* AgHg2GaSe4 in I-42m: PET-OMat-S (machine-learned potential) (remark: without LO-TO splitting) maximum zone-center phonon frequency (no LO-TO splitting) 216 1/cm
* NaAuP2 in Cm: AM05 average volume per atom 23.3 Å³/atom
* NaLi3Cl2I2 in C2: r²SCAN (remark: without LO-TO splitting) maximum zone-center phonon frequency (no LO-TO splitting) 369 1/cm
* PoAlGaS4 in I-4: r²SCAN ε(0) 12.2
* rock-salt lead selenide in Fm-3m, cubic, biaxially strained by -0.5% in the (110) plane: rVV10 strain-induced change in total energy 0.439 meV per atom, average in-plane stress (tensile positive) -0.466 GPa
* w-boron arsenide, uniaxially strained by -4.5% along [0001], zero transverse strain: CHGNet 0.3.0 (machine-learned potential) strain-induced change in total energy 23.17 meV per atom, σ (uniaxial, tension positive) -11.15 GPa
* trigonal Ba<sub>3</sub>Se<sub>2</sub>Te in P-3m1, trigonal: r²SCAN elastic modulus C<sub>13</sub> 24.57 GPa, elastic modulus C<sub>33</sub> 52.80 GPa, elastic modulus C<sub>44</sub> 28.38 GPa, ν<sub>H</sub> 0.248, longitudinal sound speed in the polycrystalline material 3.563 km s⁻¹, aggregate shear-wave velocity V<sub>S</sub> 2.061 km s⁻¹
* Cu2Hg2Sc2TeS5 in P1: PET-OMAD-S (machine-learned potential) ΔE<sub>f</sub> -0.77 eV atom⁻¹
* Hf2NbRh6Zn3 in Immm: LDA near-Fermi-level density of states (DOS, window half-width ≈ 0.4 eV) 0.471 states/eV per atom
* VNO in P21/c: r²SCAN reciprocal of the direction-averaged inverse hole effective mass 0.796 m0
* monoclinic PbHgCu<sub>2</sub>SSe<sub>3</sub> in Cm, monoclinic: r²SCAN (remark: without LO-TO splitting) maximum zone-center phonon frequency (no LO-TO splitting) 271 1/cm
* tetragonal BaMgSiSn<sub>2</sub> in I-4m2, tetragonal: PBEsol average volume per atom 27.7 Å³/atom
* tetragonal In<sub>3</sub>LiBa in I-4m2, tetragonal: HSE06 lowest zone-centre optic mode frequency (negative when imaginary) 51.96 1/cm
* tetragonal ordered Sn<sub>0.8</sub>Ge<sub>0.1</sub>Si<sub>0.1</sub> in I-4, tetragonal: LDA near-Fermi-level density of states (DOS, window half-width ≈ 0.2 eV) 0.013 states/eV per atom
* In2AlP2As in Cm, at 1.5 GPa: SevenNet-0+D3(BJ) (machine-learned potential) lowest zone-centre optic mode frequency (negative when imaginary) 42.17 1/cm
* trigonal Zn<sub>4</sub>CdMgO<sub>6</sub> in P3m1, trigonal: PBEsol reciprocal of the direction-averaged inverse hole effective mass 0.577 m0, VRH shear modulus G 34.18 GPa, Young's modulus (Voigt–Reuss–Hill average) 94.30 GPa, elastic modulus C<sub>11</sub> 178.3 GPa, elastic modulus C<sub>12</sub> 106.8 GPa